Calculated properties

Q: What does AM05 give for GaAlNSb in P2/m (remark: doubtful)?
A: The electronic DOS in a window of about ±0.2 eV centered on the Fermi energy is 0.219 states/eV per atom.

Q: What does PBEsol+SOC give for Co$_{4}$CuSn$_{5}$ in P4/mmm?
A: The electronic DOS in a window of about ±0.2 eV centered on the Fermi energy is 0.765 states/eV per atom, the maximum local spin moment is 0.645 μ_B and the maximum absolute site-resolved orbital moment m$_{orb}$ is 0.044 μ_B.

Q: What does r²SCAN give for Hf$_{2}$FeN in P6$_{3}$/mmc (lattice fixed to that of Hf$_{2}$GaN)?
A: The electronic DOS in a window of about ±0.2 eV centered on the Fermi energy is 0.540 states/eV per atom, the degree of spin polarisation around E$_{F}$ is 4.75 % and the maximum local spin moment is 2.349 μ_B.

Task: estimate the GGA-PBEsol result for MgNi$_{5}$ in Cmmm.
Answer: electronic DOS in a window of about ±0.2 eV centered on the Fermi energy 1.299 states/eV per atom, degree of spin polarisation around E$_{F}$ -61.86 %, maximum local spin moment 0.421 μ_B, magnetocrystalline anisotropy K per atom (K > 0 for an easy axis) -0.009 meV per atom, K$_{MCA}$ (> 0 for an easy axis) -0.123 MJ/m³ and orbital moment of the most magnetic element 0.032 μ_B

Q: What does GGA-PBEsol give for Hf$_{5}$TaNbC$_{3}$ in P3m1?
A: The electronic DOS in a window of about ±0.2 eV centered on the Fermi energy is 0.578 states/eV per atom.

Q: What does r²SCAN give for InAlB$_{2}$P$_{4}$ in P3m1 (-4.5% (0001) biaxial strain)?
A: The electronic DOS in a window of about ±0.2 eV centered on the Fermi energy is 0.230 states/eV per atom, the total energy per atom referenced to zero strain is 47.23 meV per atom and the direction-averaged in-plane stress σ$_{ip}$ (positive for tension) is -10.15 GPa.

Task: estimate the r2SCAN-L result for TaNbPt in Fmmm (lattice fixed to that of TaNbNi).
Answer: electronic DOS in a window of about ±0.2 eV centered on the Fermi energy 0.812 states/eV per atom

Q: What does GAM give for Pb$_{2}$HgSeTe$_{2}$ in I4/mmm?
A: The electronic DOS in a window of about ±0.2 eV centered on the Fermi energy is 0.282 states/eV per atom.

Q: What does N12 give for Co$_{2}$Au$_{6}$Ni in Fmmm?
A: The electronic DOS in a window of about ±0.2 eV centered on the Fermi energy is 1.123 states/eV per atom, the degree of spin polarisation around E$_{F}$ is -71.35 % and the maximum local spin moment is 1.694 μ_B.

Q: What does TASK give for Ni5GaSe2 in I4/mmm (-3% biaxial strain in the (001) plane, other dimensions held)?
A: The electronic DOS in a window of about ±0.2 eV centered on the Fermi energy is 0.465 states/eV per atom.

Task: estimate the GGA-PBEsol result for VPt$_{7}$Ge$_{2}$ in I4/mmm.
Answer: electronic DOS in a window of about ±0.2 eV centered on the Fermi energy 0.612 states/eV per atom, degree of spin polarisation around E$_{F}$ 17.62 % and maximum local spin moment 0.854 μ_B

Task: estimate the WC result for Ni$_{6}$AgAu in P4/mmm (spin-unpolarized).
Answer: electronic DOS in a window of about ±0.2 eV centered on the Fermi energy 2.424 states/eV per atom

Task: estimate the rSCAN result for PdAuSn$_{6}$ in R$\bar{3}$ (lattice fixed to that of NiAuSn$_{6}$).
Answer: electronic DOS in a window of about ±0.2 eV centered on the Fermi energy 0.382 states/eV per atom

Experimentally, unstrained Mn3Si (Heusler type, Fm-3m) has an ordered moment of 0.2 μB (for Mn, Mn II site, approximate).
Task: estimate the r²SCAN result for Mn$_{3}$Si in Fm$\bar{3}$m (-0.5% (001) biaxial strain).
Answer: electronic DOS in a window of about ±0.2 eV centered on the Fermi energy 0.583 states/eV per atom, average v$_{F}$ 2.546 10⁵ m/s, degree of spin polarisation around E$_{F}$ 58.95 % and maximum local spin moment 2.842 μ_B

Task: estimate the r²SCAN result for SrHg$_{2}$InBi in C2/m (remark: doubtful).
Answer: electronic DOS in a window of about ±0.2 eV centered on the Fermi energy 0.195 states/eV per atom

Q: What does GGA-PBEsol give for Co$_{4}$Pd in I4/mmm (+1.5% (100) biaxial strain)?
A: The electronic DOS in a window of about ±0.2 eV centered on the Fermi energy is 1.111 states/eV per atom, the degree of spin polarisation around E$_{F}$ is -71.58 %, the maximum local spin moment is 1.831 μ_B, the total energy per atom referenced to zero strain is 6.740 meV per atom and the direction-averaged in-plane stress σ$_{ip}$ (positive for tension) is 6.089 GPa.